Computed values

Q: What does PET-OMat-S (machine-learned potential) give for tetragonal TlScTe2 (No. 123)?
A: The wavenumber of the lowest-lying optical phonon at the Brillouin zone centre (negative if imaginary) is -122.9 1/cm.